First-principles data

Within LDA, GeSi₃C₃Sn (space group Amm2) is found to have a near-Fermi-level density of states (DOS, window half-width ≈ 0.4 eV) of 0.099 states/eV per atom. Within HSE12, TaW₇ (space group P4̄m2) is found to have a near-Fermi-level density of states (DOS, window half-width ≈ 0.4 eV) of 0.381 states/eV per atom. The neutral Sr self-interstitial in SrPt₂Zn₄ (space group P4₂/mnm) (supercell of 28 atoms) was studied in AM05, where its near-Fermi-level density of states (DOS, window half-width ≈ 0.4 eV) equals 0.291 states/eV per atom. Within PBEsol, Ca₆YSe₈ (space group I4/mmm) is found to have a near-Fermi-level density of states (DOS, window half-width ≈ 0.4 eV) of 0.378 states/eV per atom. Within BEEF-vdW, TaNbCr4 (space group I-4m2) is found to have a near-Fermi-level density of states (DOS, window half-width ≈ 0.4 eV) of 1.111 states/eV per atom. Within r2SCAN, cubic perovskite BaMoO3 (space group Pm-3m) is found to have a near-Fermi-level density of states (DOS, window half-width ≈ 0.4 eV) of 0.406 states/eV per atom. Within PBEsol, neutral Al on the Ge site in Cu2Sb-type MnAlGe (supercell of 24 atoms) is found to have a near-Fermi-level density of states (DOS, window half-width ≈ 0.4 eV) of 0.521 states/eV per atom, a degree of spin polarisation around E_F of -34.54 %, a net μ_spin per cell of 14.65 μ_B and a max. atomic spin moment m_s of 1.891 μ_B. Pb incorporated on the Sn sublattice in Nb₆FeSn₂ (space group P31m) (site fraction 1/6) was studied in HISS, where its near-Fermi-level density of states (DOS, window half-width ≈ 0.4 eV) equals 0.420 states/eV per atom. Within PBEsol, HfTaNbWC₄ (space group Cm) is found to have a near-Fermi-level density of states (DOS, window half-width ≈ 0.4 eV) of 0.316 states/eV per atom, an isotropic shear modulus μ (Hill approximation) of 222.4 GPa, a Young's modulus E in the Hill approximation of 543.4 GPa, a highest phonon frequency at q = 0 for the cell used in the calculation of 692.2 1/cm, a ΔH_mix relative to HfNb₂WC₄ (Cm) and HfTa₂WC₄ (Cm) of -1.082 meV/atom and a ν_H of 0.222. P incorporated on the C sublattice (next to 2 Hf and 4 V) in Hf₂VC₃ (space group I4/mmm) (site fraction 1/15) was studied in PBEsol, where its near-Fermi-level density of states (DOS, window half-width ≈ 0.4 eV) equals 0.338 states/eV per atom. Within HSE06, Zr₂Ti₆Si₇Ge (space group Cm) is found to have a near-Fermi-level density of states (DOS, window half-width ≈ 0.4 eV) of 0.266 states/eV per atom. Within N12, La3Zn2Sn2 (space group Immm) is found to have a near-Fermi-level density of states (DOS, window half-width ≈ 0.4 eV) of 0.975 states/eV per atom.